Computed values

* (0 0 1) ZrBi surface [P2<sub>1</sub>3], 8.6 Å thick layer: r²SCAN+rVV10+SOC density of electronic states g(E) within roughly 0.4 eV on either side of the Fermi level 0.608 states/eV per atom
* Ca<sub>4</sub>Ag<sub>3</sub>Bi<sub>8</sub> [P-4m2]: r2SCAN density of electronic states g(E) within roughly 0.4 eV on either side of the Fermi level 0.556 states/eV per atom
* Nb<sub>3</sub>V<sub>5</sub>Pd [Imm2]: rSCAN density of electronic states g(E) within roughly 0.4 eV on either side of the Fermi level 1.060 states/eV per atom
* TaNbMo<sub>2</sub> [P4/mmm], tungsten-on-molybdenum substitution (W<sub>Mo</sub>), x_W = 25%: vdW-DF3-opt1 density of electronic states g(E) within roughly 0.4 eV on either side of the Fermi level 0.710 states/eV per atom
* Nb<sub>8</sub>AsP<sub>7</sub> [Amm2], bismuth-on-phosphorus substitution (Bi<sub>P</sub>) (site 3 of 5), 1 out of 14: PBEsol density of electronic states g(E) within roughly 0.4 eV on either side of the Fermi level 0.291 states/eV per atom
* MgY<sub>3</sub>Ni<sub>8</sub> [Cm], neutral yttrium vacancy (V<sub>Y</sub>) (next to 3 Mg, 12 Ni and 1 Y), supercell size: 36 atoms: PBEsol (remark: doubtful: it relaxed to a cell whose proportions differ from the given one's by over 8%) density of electronic states g(E) within roughly 0.4 eV on either side of the Fermi level 0.884 states/eV per atom
* CrAl [P4/nmm], neutral H interstitial, 32-atom cell: LAK density of electronic states g(E) within roughly 0.4 eV on either side of the Fermi level 0.421 states/eV per atom
* Mg3RhPt2 [P-3m1]: HSE06 density of electronic states g(E) within roughly 0.4 eV on either side of the Fermi level 0.176 states/eV per atom
* Hf2Ir2CoNiAl2 [P-4m2], Au substituting for Ir (site 1 of 2), 1 in 8: r2SCAN (remark: doubtful) density of electronic states g(E) within roughly 0.4 eV on either side of the Fermi level 0.369 states/eV per atom, spin polarization ratio near the Fermi energy 29.86 %, net spin magnetisation per cell 5.853 μB, maximum site-projected spin moment 1.528 μB
* Ir<sub>5</sub>GaAl<sub>4</sub> [P4/mmm], neutral iridium vacancy (V<sub>Ir</sub>) (site 1 of 3), supercell size: 40 atoms: PBEsol density of electronic states g(E) within roughly 0.4 eV on either side of the Fermi level 0.257 states/eV per atom
* Ge<sub>2</sub>Si<sub>5</sub>C<sub>5</sub> [P3m1], tin-on-silicon substitution (Sn<sub>Si</sub>) (site 3 of 5), 1 out of 20: vdW-DF-cx density of electronic states g(E) within roughly 0.4 eV on either side of the Fermi level 0.119 states/eV per atom
* PtAu<sub>2</sub>Cu<sub>4</sub> [I4/mmm], silver-on-platinum substitution (Ag<sub>Pt</sub>), 1 out of 4: HSE06 density of electronic states g(E) within roughly 0.4 eV on either side of the Fermi level 0.231 states/eV per atom
* RuNi<sub>3</sub>InSi<sub>7</sub> [P1], short dopant–dopant distance: r2SCAN density of electronic states g(E) within roughly 0.4 eV on either side of the Fermi level 0.262 states/eV per atom
* β-Nb<sub>2</sub>C [P-31m]: PBEsol density of electronic states g(E) within roughly 0.4 eV on either side of the Fermi level 0.486 states/eV per atom
* Sr4Ir3PtSi4 [I-42m]: r2SCAN density of electronic states g(E) within roughly 0.4 eV on either side of the Fermi level 0.398 states/eV per atom, mixing energy relative to SrIrSi and SrPtSi in the P4/nmm structure -8.488 meV/atom
* YNb<sub>17</sub>C<sub>9</sub> [R3m]: r²SCAN-L density of electronic states g(E) within roughly 0.4 eV on either side of the Fermi level 0.522 states/eV per atom
* Zr<sub>2</sub>Rh<sub>2</sub>Ag [P4/mbm], niobium-on-zirconium substitution (Nb<sub>Zr</sub>), 1 out of 12: PBEsol density of electronic states g(E) within roughly 0.4 eV on either side of the Fermi level 0.708 states/eV per atom
* RuIrCuAl [P4mm], silver-on-copper substitution (Ag<sub>Cu</sub>), 1 out of 8: vdW-DF2 density of electronic states g(E) within roughly 0.4 eV on either side of the Fermi level 0.744 states/eV per atom
* Ag<sub>6</sub>InSn [P-6m2], neutral tin self-interstitial (Sn<sub>i</sub>), supercell size: 24 atoms: optB86b-vdW (remark: doubtful) density of electronic states g(E) within roughly 0.4 eV on either side of the Fermi level 0.278 states/eV per atom
* VCoSi [P-62m], neutral silicon vacancy (Vac<sub>Si</sub>) (next to 3 Co and 6 V), supercell size: 27 atoms: HSE06 density of electronic states g(E) within roughly 0.4 eV on either side of the Fermi level 0.334 states/eV per atom, spin polarization ratio near the Fermi energy 4.64 %, net spin magnetisation per cell 23.76 μB, maximum site-projected spin moment 1.521 μB
* Mg<sub>5</sub>LaAg<sub>4</sub> [P4/mmm]: r2SCAN density of electronic states g(E) within roughly 0.4 eV on either side of the Fermi level 0.426 states/eV per atom
* IrO2 [Pa-3], As substituting for O, 1 in 16: HSE06 density of electronic states g(E) within roughly 0.4 eV on either side of the Fermi level 0.411 states/eV per atom
* LaAg<sub>6</sub>Al<sub>6</sub> [C2/m], neutral silver vacancy (V<sub>Ag</sub>) (site 1 of 3), supercell size: 26 atoms: r2SCAN density of electronic states g(E) within roughly 0.4 eV on either side of the Fermi level 0.300 states/eV per atom
* AuAg<sub>12</sub>Sn<sub>6</sub> [R-3], neutral silver self-interstitial (Ag<sub>i</sub>), supercell size: 38 atoms: PBEsol density of electronic states g(E) within roughly 0.4 eV on either side of the Fermi level 0.300 states/eV per atom